## K8Ba7Nb8TeS32 (space group P1)
r2SCAN meta-GGA results
density: 3.18 g/cm³
energy above competing phases: 23 meV/atom
cohesive energy: 4.60 eV/atom

## CsRb2Ga6Ge7As4 (space group F-43m)
r²SCAN+rVV10 results
density: 5.30 g/cm³
cohesive energy: 3.35 eV/atom
states at Fermi level: 0.176 per eV per atom

## RuTi₁₆Mg₁₅O₄₈ (space group R3)
r2SCAN meta-GGA results
density: 4.07 g/cm³
energy above competing phases: 31 meV/atom
cohesive energy: 6.20 eV/atom

## MoNb₂TiO₁₀ (space group P2₁/m)
rev-vdW-DF2 results
density: 4.24 g/cm³
energy above competing phases: 42 meV/atom